Computed values

compound & case & method & remark & energy of molecular adsorption, with negative values meaning bound [eV] \\
\hline
amorphous Si3N4 with surface densities of 4.3 NH2 and 4.3 NH per nm² & bis(acetylacetonato)dioxomolybdenum adsorbed on a full inhibitor layer of acetic acid (bound by AcOH + NH2* → C2H3O2* + NH3; 4.3 per nm²), 1.16 nm² cell & ωB97M-V//r²SCAN+rVV10 & not checked against measurements; one patch of a glass that a learned potential made; the slab has a lower form & -1.11 \\
amorphous SiO2 with 4.1 OH/nm² & trichloro(cyclopentadienyl)hafnium adsorbed on a full inhibitor layer of bis(dimethylamino)dimethylsilane (bound by SiMe2(NMe2)2 + H* → SiC4H12N* + C2H7N; 2.1 per nm²), 1.45 nm² cell & HSE06-D3(BJ)//r²SCAN+rVV10 & not checked against measurements; one patch of a glass that a learned potential made; the slab has a lower form & -0.86 \\
amorphous Al2O3 with 7.2 OH per nm² & (2,4-dimethylpentadienyl)(ethylcyclopentadienyl)ruthenium adsorbed, 1.11 nm² cell & ωB97M-V//r²SCAN+rVV10 & not checked against measurements; one patch of a glass that a learned potential made; the slab has a lower form & -1.34 \\
TiN(111) surface with 1 ML of NH at the lattice positions of the next N layer & aniline adsorbed, 0.93 nm² cell & rev-vdW-DF2//r²SCAN+rVV10 & not checked against measurements & -0.50 \\
bare (110) face of tungsten & HfCl4 adsorbed on a full inhibitor layer of butyl(dimethylamino)dimethylsilane (bound by SiMe2(nBu)(NMe2) → SiC8H20N* + ½ H2; 2.0 per nm²), 1.48 nm² cell & optB88-vdW//r²SCAN+rVV10 & not checked against measurements & -0.59 \\
bare (110) face of molybdenum & methanethiol adsorbed, 1.12 nm² cell & rev-vdW-DF2//r²SCAN+rVV10 & this method missed its lab check on desorption & -1.63 \\
bare Cu(111) & HfCl4 adsorbed on a full inhibitor layer of methanethiol (bound by MeSH → CH3S* + ½ H2; 6.1 per nm²), less one molecule per cell,, 1.48 nm² cell & optB88-vdW//r²SCAN+rVV10 & not checked against measurements; the inhibitors move aside, over an unknown barrier & -1.72 \\
bare (0001) face of ruthenium & bis(2,4-dimethylpentadienyl)ruthenium adsorbed on a full inhibitor layer of acetic acid (bound by AcOH → C2H3O2* + ½ H2; 7.6 per nm²), less one molecule per cell,, 1.57 nm² cell & r²SCAN+rVV10 & not checked against measurements & -0.60 \\
amorphous HfO2 with 6.7 OH/nm² & dimethylbis(methylcyclopentadienyl)hafnium adsorbed on a full inhibitor layer of bis(dimethylamino)dimethylsilane (bound by SiMe2(NMe2)2 + H* → SiC4H12N* + C2H7N; 1.7 per nm²), 1.19 nm² cell & r²SCAN+rVV10 & not checked against measurements; crowded by its periodic images; one patch of a glass that a learned potential made & -0.67 \\